Ru$_2$Al$_3$ (space group I4/mmm, #139), P bound to the Al vacancy, minimum-energy Al position, P coordination: 5 Ru + 5 Al
functional: DFT (r2SCAN)
minimum P-Ru distance: 2.38 Å
minimum P-Al distance: 2.71 Å
P–vacancy distance (vacancy on the nearest ideal Al site): 0.05 Å